First-principles data

optB88-vdW//rev-vdW-DF2 gives RhCl(CO)* → RhCl* + CO* on Rh(111) with 6.0 CO/nm² preadsorbed (1.01 nm² cell) (remark: the same calculation in rev-vdW-DF2 missed its lab check on clean surfaces' barriers; only an estimate, as no saddle converged) an activation energy from the adsorbed reactant of 0.82 eV and a ΔETS relative to the clean surface (gas-phase reference for both) of 0.54 eV.

r²SCAN+rVV10//rev-vdW-DF2 predicts that the reaction SiClF* → SiCl* + F* on Si-terminated hexagonal MoSi2(10-11) (remark: the same calculation in rev-vdW-DF2 missed its lab check) has an activation energy from the adsorbed reactant of 0.37 eV.